DFT results

* AlN, defect pair of C substituting for N and a N monovacancy, net charge -1, electron spin 1/2, roughly Cs local symmetry: PBEsol on HSE06 geometries total net spin on aluminum atoms 0.71 electrons, total net spin on carbon atoms 0.00 electrons, total net spin on nitrogen atoms 0.29 electrons
* alpha-Al2O3, Hf substituting for Al, 0 charge state, S = 1/2, symmetry close to C3: r2SCAN on HSE06 geometries total net spin on aluminum atoms 0.05 electrons, total net spin on hafnium atoms 0.61 electrons, total net spin on oxygen atoms 0.34 electrons
* α-quartz SiO2 (#154), defect pair of Al substituting for Si and Al substituting for Si, -1 charge state, S = 1/2, symmetry close to C1: PBEsol on HSE06 geometries total net spin on aluminum atoms -0.01 electrons, total net spin on oxygen atoms 1.01 electrons, total net spin on silicon atoms 0.00 electrons
* monoclinic HfO2, defect pair of Al substituting for Hf and F substituting for O, S = 1/2 center of charge +1 and roughly C1 symmetry, on the O site coordinated by 3 Hf at 2.08 Å on average: DD-PBE0 on HSE06 geometries (remark: a lower, rearranged state exists) total net spin on aluminum atoms 0.00 electrons, total net spin on fluorine atoms 0.00 electrons, total net spin on hafnium atoms -0.03 electrons, total net spin on oxygen atoms 1.03 electrons